DFT results

Calculations on K2Pd2USe4 in C2/m (at 300 kelvin) with r²SCAN+rVV10 yield a frequency below which heat is carried in 100 nm grains (50%) of 36 cm-1 and a frequency below which heat is carried in 100 nm grains (90%) of 105 cm-1.

Calculations on Mg3WO6 in R-3 with DFT (r2SCAN) yield a rms displacement along one axis at 298 K (Mg) of 0.078 Å, a rms displacement along one axis at 298 K (W) of 0.061 Å and a rms displacement along one axis at 298 K (O) of 0.079 Å.

With r²SCAN + SOC, we obtain for CB electrons in LiSr2Ge3 in Fmmm (remark: The undoped crystal's own electrons and holes change the coefficient by 10 μV/K or more up to 10²¹ per cm³ at 300 K, up to 10²¹ at 600 K and up to 10²¹ at 900 K, and the second set's often at heavier doping and lower temperature too. Those values hang on the overlap, and on giving electrons and holes the same relaxation time. r2SCAN can close a real gap. HSE06 gives these bands no gap) a highest power factor over relaxation time (300 K) of 3.3 ×10¹⁰ W/(m K² s), a highest power factor over relaxation time (600 K) of 9.4 ×10¹⁰ W/(m K² s) and a highest power factor over relaxation time (900 K) of 15 ×10¹⁰ W/(m K² s).

Calculations on YNiP in P6_3/mmc with DFT (r2SCAN) yield a formation energy of -1.3 eV per atom.

Calculations on Sc6SeO12 in R-3 (at 300 kelvin) with DFT (r2SCAN) yield a lattice thermal conductivity of 6.5 W/(m K), an isotopically pure lattice thermal conductivity of 6.5 W/(m K), a lattice thermal conductivity in 100 nm grains of 4.6 W/(m K), a lattice thermal diffusivity of 2.3 mm²/s, an isochoric heat capacity of 2.79 MJ/(m³ K) and a heat capacity weighted anharmonic linewidth percent of frequency of 2.0.

With DFT (r2SCAN), we obtain for Ca2MgRuO6 in P2_1/c (at 600 kelvin) a lattice thermal conductivity of 2.8 W/(m K), an isotopically pure lattice thermal conductivity of 2.8 W/(m K), a lattice thermal conductivity in 100 nm grains of 2.4 W/(m K), a lattice thermal diffusivity of 0.82 mm²/s, an isochoric heat capacity of 3.41 MJ/(m³ K) and a heat capacity weighted anharmonic linewidth percent of frequency of 4.7.

With DFT (r2SCAN), we obtain for Cs3PdH5 in P4/mbm a highest polar longitudinal frequency of 1559 cm-1.

Calculations on orthorhombic RuB2 (at 600 kelvin) with DFT (r2SCAN) (remark: metallic, and in good metals electrons carry most of the heat; by r2SCAN, their part is 26 W/(m K) at 300 K; the lattice part leaves out scattering by electrons, so may be too high) yield a lattice thermal conductivity of 19 W/(m K), an isotopically pure lattice thermal conductivity of 21 W/(m K), a lattice thermal conductivity in 100 nm grains of 14 W/(m K), a lattice thermal diffusivity of 4.6 mm²/s, an isochoric heat capacity of 4.09 MJ/(m³ K) and a heat capacity weighted anharmonic linewidth percent of frequency of 1.0.